r²SCAN with semicore states predicts that an O atom (bonded to 4 Zn at 1.92 to 1.97 Å) in indium zinc oxide (amorphous, 1 In per 3 Zn) (defect-free quenched configuration #3) (remark: such values missed their lab check; a learned potential made the glass) has a ¹⁷O quadrupolar coupling constant C_Q of 1.25 MHz.

HSE06 gives hexagonal PtSrSb (P-6m2, No. 187) (geometry optimized at the r²SCAN level) (remark: without dispersion, so weakly bound layers or chains may lie too far apart) a Fermi velocity averaged over the Fermi surface of 8.70 ×10⁵ m/s.

PBEsol on HSE06 geometries predicts that the V_Si-B_Si complex in diamond cubic Si (Fd-3m, No. 227) (charge 0, spin 1/2, about Cs symmetry, nucleus: Si with 4 Si at 2.36 Å, 5.89 Å from the atom with the most spin) has an integrated spin magnetization in the atom's Voronoi volume of 0.012 electrons.

RPBE predicts that cubic GaP (F-43m, No. 216) (stretched along [110], otherwise unconstrained) has a true stress at 1% tensile strain of 1.24 GPa, a true stress at 2.5% tensile strain of 2.97 GPa, a true stress at 5% tensile strain of 5.56 GPa, a true stress at 7.5% tensile strain of 7.74 GPa, a true stress at 10% tensile strain of 9.59 GPa and a true stress at 12.5% tensile strain of 11.1 GPa.